## alpha-cristobalite silicon dioxide
time-dependent r²SCAN results
main EELS peak energy (TDDFT): 23.7 eV